- amorphous InGaZnO4 of low density (4.75 g/cm³), O atom (bonded to 2 In and 1 Zn at 1.89 to 2.11 Å), defect-free, quenched sample 8: HSE06 on r2SCAN geometries (remark: such values missed their lab check; a learned potential made the glass) quadrupole coupling C_Q of ¹⁷O 4.74 MHz